Simulation summary

r²SCAN gives Al6Fe3MoSi2 (C222, no. 21) (spin-restricted) a modulus of rigidity of 108 GPa and a tensile modulus of 270 GPa. r²SCAN gives CoFe2Mn2 (R-3m, no. 166) a modulus of rigidity of 59 GPa and a tensile modulus of 154 GPa. r²SCAN gives Cu2Se (P43212) a modulus of rigidity of 30 GPa and a tensile modulus of 80 GPa. r²SCAN predicts that Nb2RuBa2KO9 (P-3m1, no. 164) has a modulus of rigidity of 100 GPa and a tensile modulus of 253 GPa. r2SCAN+U+rVV10 gives KFe(HAsO4)(H2AsO4)2·H2O (Pc, no. 7) a modulus of rigidity of 20 GPa and a tensile modulus of 51 GPa. r²SCAN predicts that Ga3Be7Pt8Co2 (Pmmm, no. 47) has a modulus of rigidity of 74 GPa and a tensile modulus of 199 GPa. r2SCAN+U+rVV10 predicts that TiPb2O6 (P4_2/mnm, no. 136) has a modulus of rigidity of 71 GPa and a tensile modulus of 187 GPa. r²SCAN gives ZrTiMn4 (R3m) a modulus of rigidity of 83 GPa and a tensile modulus of 180 GPa. r²SCAN predicts that orthorhombic LaYO3 (Pnma) has a modulus of rigidity of 65 GPa and a tensile modulus of 170 GPa. r²SCAN gives Cr5CoGa2 (P4/mmm) a modulus of rigidity of 95 GPa and a tensile modulus of 209 GPa. r²SCAN gives calcite-type YbBO3 a modulus of rigidity of 50 GPa and a tensile modulus of 134 GPa. r2SCAN+rVV10 predicts that CuHgSbSe3 (Cc) has a modulus of rigidity of 18 GPa and a tensile modulus of 45 GPa. r2SCAN+rVV10 predicts that FeCd2AgTe4 (I-42m, no. 121) has a modulus of rigidity of 12 GPa and a tensile modulus of 33 GPa. r²SCAN predicts that half-Heusler CoZrAs has a modulus of rigidity of 90 GPa and a tensile modulus of 228 GPa. r²SCAN gives MoCrN2 (P-1, no. 2) a modulus of rigidity of 203.6 GPa and a tensile modulus of 497 GPa. r²SCAN predicts that Zn2SiO4 phase II has a modulus of rigidity of 47 GPa and a tensile modulus of 127 GPa. r2SCAN+rVV10 gives Mg2(CH2O2N)(BO3) (C2, no. 5) a modulus of rigidity of 17 GPa and a tensile modulus of 44 GPa. r²SCAN gives MnP-type IrSi a modulus of rigidity of 96 GPa and a tensile modulus of 252 GPa. r²SCAN predicts that Fe2Zn3Ba4Si3O16 (P1, no. 1) has a modulus of rigidity of 35 GPa and a tensile modulus of 91 GPa. r2SCAN+U predicts that RuCoLaCaO6 (P2_1, no. 4) has a modulus of rigidity of 65 GPa and a tensile modulus of 172 GPa. r²SCAN predicts that Mn3Cu2Be11 (Pm-3m) has a modulus of rigidity of 75 GPa and a tensile modulus of 187 GPa. r2SCAN+D4 predicts that 3R-MoS2 has a modulus of rigidity of 38 GPa and a tensile modulus of 92 GPa. When MoS2 (phase not stated) is measured, the Young's modulus is 270 GPa (single and few-layer). r²SCAN gives Fe2MoO6 (Pbcn) a modulus of rigidity of 55 GPa and a tensile modulus of 148 GPa. r²SCAN predicts that Fe8V4Tb (I4/mmm, no. 139) has a modulus of rigidity of 71 GPa and a tensile modulus of 182 GPa. r²SCAN predicts that LiB2C5N (Amm2, no. 38) has a modulus of rigidity of 100 GPa and a tensile modulus of 240 GPa. r²SCAN gives MnPtSb (F-43m) a modulus of rigidity of 36 GPa and a tensile modulus of 98 GPa. r²SCAN predicts that Co3MnV4 (Im-3m, no. 229) has a modulus of rigidity of 108 GPa and a tensile modulus of 276 GPa. r²SCAN predicts that HgCsF2 (P4/nmm, no. 129) has a modulus of rigidity of 6 GPa and a tensile modulus of 16 GPa. r²SCAN gives Bi3Pd5Ba (Cmcm, no. 63) a modulus of rigidity of 12 GPa and a tensile modulus of 34 GPa. r2SCAN+rVV10 gives V2MgO6 (Cmce, no. 64) a modulus of rigidity of 38 GPa and a tensile modulus of 90 GPa. r2SCAN+rVV10 gives PuTh2La2 (R-3m, no. 166) a modulus of rigidity of 28.5 GPa and a tensile modulus of 66.4 GPa. r2SCAN+rVV10 predicts that SnCa2S4 (P2_1/m, no. 11) has a modulus of rigidity of 28 GPa and a tensile modulus of 72 GPa.